We ran r2SCAN meta-GGA on Mn19Pb4As10 in P-3m1 and found that its calculated density is 6.85 g/cm3, its E_coh is 3.33 eV/atom and its density of states at the Fermi energy is 0.40 per eV per atom.
We ran r2SCAN meta-GGA on Zr4V5Mo3 in P-6m2 and found that its calculated density is 7.18 g/cm3, its E_hull (compound itself excluded from the hull) is 42 meV/atom, its E_coh is 5.29 eV/atom and its density of states at the Fermi energy is 0.99 per eV per atom.
When ScSbF₆ in P1 is calculated with r2SCAN+rVV10, the calculated density is 3.93 g/cm3, the E_hull (compound itself excluded from the hull) is 19 meV/atom and the E_coh is 4.92 eV/atom.
When CaCdSnGeTe₄ in Pmmm is calculated with r2SCAN+rVV10, the calculated density is 6.01 g/cm3, the E_hull (compound itself excluded from the hull) is 76 meV/atom, the E_coh is 3.26 eV/atom and the density of states at the Fermi energy is 0.08 per eV per atom.